{"formula": "ZnCd2Te3", "sg": "Cc", "case": "Li_Cd, 4a site at (0, 0.08, 0)", "xc": "r2SCAN+rVV10 with HSE06 band edges", "transition level above valence band (0/-1) [eV]": 0.05, "transition level below conduction band (0/-1) [eV]": 1.71}
{"formula": "C7H6NNaO3S2(012) slab", "sg": "P212121", "case": "outermost layer O (out of NaHOS), subsurface H, H, H, NaHS (out of NaHOS) and HO, from the bulk band edges", "xc": "HSE06", "ionization energy [eV]": 6.6}
{"formula": "Rb4Mg3H10", "sg": "Cmce", "case": "(001) surface, ending in half a plane of H over Mg", "xc": "r2SCAN", "calculated gap at face [eV]": 3.80}
{"formula": "Ca3Si2P4(100) slab", "sg": "P21/c", "case": "outermost layer Ca (out of CaSi), subsurface half a plane of P, Si, 2 Ca, Si (out of CaSi) and P", "xc": "r2SCAN", "empty surface states below conduction bottom [eV]": 0.81, "tensile surface stress averaged over directions [N/m]": 0.1}
{"formula": "TaBO4", "sg": "I41/amd", "case": "(110) surface, ending in 2 O over TaB, from the bulk band edges", "xc": "HSE06", "electron affinity [eV]": 4.2}
{"formula": "BaZnGaF7", "sg": "P21/c", "case": "Tb on Ba's site, in the growth that favours it most", "xc": "r2SCAN with HSE06 band edges", "formation energy with Fermi level in mid gap [eV]": 0.02}
{"formula": "BeCd3S4", "sg": "I-42m", "case": "V_Be", "xc": "r2SCAN with HSE06 band edges", "remark": "further charges may be stable", "transition level above valence band (+2/0) [eV]": 0.61, "transition level below conduction band (+2/0) [eV]": 2.09, "transition level above valence band (-1/-2) [eV]": 1.33, "transition level below conduction band (-1/-2) [eV]": 1.38}
{"formula": "lonsdaleite Si", "case": "N_Si, in the growth regime where the defect forms most readily", "xc": "r2SCAN with HSE06 band edges", "formation energy with Fermi level at valence band top (charge +1) [eV]": 3.46, "formation energy with Fermi level at valence band top (charge 0) [eV]": 3.86, "formation energy with Fermi level at valence band top (charge -1) [eV]": 4.32}